Calculated properties

## intermediate in the aqueous oxidation of the Si-H bond of SiH2(OH)-H by HO2⁻, 3 further explicit waters, etchant at 1 mol/L, multistep oxidation; at this point: adduct
B3LYP-D4/C-PCM results
internuclear distance of the scissile Si–H bond to the leaving group: 1.493 angstrom

## gas-phase insertion SiH(N(CH3)2)3 + SiF2 → CH3N(CH3)Si(N(CH3)2)(SiHF2)N(CH3)CH3
ωB97X-D3(BJ) results
d(Si-H) for the reacting bond of reactant 1: 1.49 angstrom
first-reactant Mayer bond order for the Si–H bond that undergoes reaction: 0.97
Hirshfeld partial charge on the Si atom of the first reactant: 0.41 e

## second transition state in the aqueous cleavage of the Si-H bond of Si(OSiH3)2(SiH3)-H (a cluster model of silicon's native oxide) by HF with H3O⁺, 3 further explicit waters, etchant at 1 mol/L, its parts already together, associative path; at this point: Si-H breaks and H transfer
B3LYP-D4/C-PCM results
internuclear distance of the scissile Si–H bond to the leaving group: 1.689 angstrom
modulus of the imaginary frequency ω_i: 759 cm-1

## gas-phase silylation reaction SiH3N(CH3)2 + Si2Cl6 → CH3N(CH3)SiH2SiCl3 + SiHCl3
ωB97X-D3(BJ) results
d(Si-H) for the reacting bond of reactant 1: 1.49 angstrom
first-reactant Mayer bond order for the Si–H bond that undergoes reaction: 0.95
Hirshfeld partial charge on the Si atom of the first reactant: 0.34 e
Si-Si bond length (reacting bond, second reactant): 2.31 angstrom
order of the reacting silicon-silicon bond in the second reactant from Mayer analysis: 0.90
second reactant's Hirshfeld charge on the reaction-site silicon atom: 0.24 e

## bimolecular oxidative-addition reaction between IrH(PF3)3(g) and SiH4(g) producing IrH2(SiH3)(PF3)3(g)
ωB97X-D3(BJ) results
d(Si–H) of the broken bond in the product: 2.64 angstrom
MBO(Si···H) for the cleaved bond in the product: 0.09
r(Ir–Si) for the bond formed in the product: 2.42 angstrom
Mayer bond order of the new Ir-Si bond in the product: 0.74
r(Ir–H) for the bond formed in the product: 1.62 angstrom
Mayer bond order of the new Ir-H bond in the product: 0.73

## intermediate in the aqueous cleavage of the Si-H bond of Si-H at a corner of a ten-atom cage cut from silicon and capped with H, as on a (111) face (a cluster model of silicon) by water (helped by H3PO4), 3 further explicit waters, etchant at 1 mol/L, associative path; at this point: adduct
B3LYP-D4/C-PCM results
internuclear distance of the scissile Si–H bond to the leaving group: 1.587 angstrom
new Si–O bond length: 1.783 angstrom
angle between the newly formed bond and the leaving-group bond: 82 degrees

## exchange reaction SiH2(OCH3)2(g) + BH3(g) → SiH3OCH3(g) + BH2OCH3(g)
ωB97X-D3(BJ) results
new Si–H bond length in the first product: 1.48 angstrom
Mayer bond order of the first product's new silicon–hydrogen bond: 0.96
Hirshfeld charge of Si in the first product: 0.38 e
d(B–O) of the new bond in the second product: 1.34 angstrom
Mayer bond order between the newly bonded B and O atoms in the second product: 1.38
Hirshfeld charge on B in the second product: 0.19 e

## first transition state in the aqueous cleavage of the Si-H bond of Si(SiH3)F2-H (a cluster model of silicon) by HF with H3O⁺, 3 further explicit waters, etchant at 1 mol/L, its parts already together, associative path; at this point: Si-F forms and H transfer
B3LYP-D4/C-PCM results
internuclear distance of the scissile Si–H bond to the leaving group: 1.469 angstrom
modulus of the imaginary frequency ω_i: 91 cm-1
d(Si–F) of the forming bond: 2.284 angstrom
∠(forming bond, bond to LG): 78 degrees